DFT results

Ca3LaAg2 (Pmc2_1) was studied in r²SCAN, where its minimum Ca–Ag interatomic distance equals 3.09 Å and its minimum La–Ag interatomic distance equals 3.24 Å. ZrTaMn (Imma) was studied in r²SCAN, where its C11 equals 215 GPa, its C12 equals 84.6 GPa, its C13 equals 61.1 GPa, its C22 equals 242 GPa, its C23 equals 82.9 GPa and its C33 equals 186 GPa. Within r2SCAN+U, BaYbFe4O7 (P21) is found to have a net spin moment of 0.0 Bohr magnetons per atom. Cs3AmF8 (I4/mmm) was studied in r²SCAN, where its F 2p electron count per atom (filled states) equals 5.5 and its band center ε_2p − E_VBM of occupied F states equals -1.90 eV. Y2NiTiO6 (R3) was studied in r2SCAN+U, where its net spin moment equals 0.0 Bohr magnetons per atom. Within r²SCAN, VRh6Ge (P4/mmm) is found to have a nearest-neighbour Rh–Rh distance of 2.64 Å, a minimum V–Rh interatomic distance of 2.65 Å and a minimum Rh–Ge interatomic distance of 2.69 Å. Within r²SCAN, NaMg4Pd5 (P4/mmm) is found to have an average Bader volume of Na of 9.1 Å3, an average Bader volume of Mg of 5.5 Å3 and an average Bader volume of Pd of 26.3 Å3. Within r²SCAN, LaCoAsN (P4/nmm) is found to have a magnetic moment at the Co site of 0.65 μ_B.